DFT results

## Rb2NbSeBr3Cl2 in Fmm2
DFT-HSE06 results
remark: doubtful: it includes the strain energy of another functional's geometry
energy of mixing from Rb2NbSeCl5 and Rb2NbSeBr5 in the I4mm structure: -2.296 meV/atom